Computed values

compound	case	functional	remark	overall reaction energy per atom removed [eV]
amorphous HfO2 film surface carrying 6.7 fluorine atoms per nm²	reaction Hf* + 4 F* + TMEDA(g) → Hf vacancy + HfF4(TMEDA)(g) (TMEDA = tetramethylethylenediamine) at a top Hf atom (originally bonded to 5 F and 1 O), 1.19 nm^2 surface supercell	RPBE//r2SCAN+rVV10	not checked against measurements; one patch of a glass that a learned potential made; the surface is metastable, as it has a lower form	0.53
α-AlF3(01-12) plus one AlF3 unit	reaction Al* + 3 F* + 3 CH3SH(g) → Al(SCH3)3(g) + 3 HF(g) at the added Al atom (originally bonded to 5 F), 1.92 nm^2 surface supercell	RPBE//r2SCAN+rVV10	r2SCAN+rVV10 missed its lab check on which materials etch	4.04